Computed values

We ran r2SCAN, from the Fermi surface on Pd3S2 in R32, rhombohedral and found that its mean plasma frequency is 3.20 eV.

We ran r2SCAN, from the Fermi surface on TiZr3N4 in Pm-3m, cubic and found that its mean plasma frequency is 5.95 eV.